Simulation summary

Compound & Symmetry & Functional & net magnetization [μ_B/atom] \\
\hline
KNa$_2$Cu$_3$Te$_3$ & P$\bar{6}$m2 & r2SCAN+rVV10 & 0.0 \\